Computed values

Formula & System & Theory & Remark & Result \\
\hline
clean Si(111)-2×2 with adatoms & band of the symmetric Si-H stretch of SiH2 bonded to Cl and Si (one mode per cell) at the reacting site after the step SiH2Cl2(g) → SiH2Cl* + Cl* (at an adatom and the nearest rest atom (bare Si and bare Si)), slab model with a cell area of 1.5 nm² & r2SCAN+rVV10 & the product may have lower forms & band position (harmonic approximation) 2200 cm^-1; Morse-corrected vibrational frequency 2122 cm^-1; harmonic wavenumber ν̃ of the deuterated analogue (D instead of H) 1573 cm^-1 \\
OH-terminated α-cristobalite SiO₂(101) with 4.9 single Si-OH groups per nm² & band of the bend of OH bonded to Si (mixed with the Si-O stretch of OH bonded to Si; motion of the slab's own bonds; the higher in wavenumber of 2 such; 4 modes per cell) at the reacting site before the step O-H* + SiPh(OMe)3 → O-SiPh(OMe)2* + MeOH, slab model with a cell area of 1.6 nm² & DFT (PBEsol) & such values missed their lab check in r2SCAN+rVV10 & intensity-weighted mean harmonic frequency 969 cm^-1 \\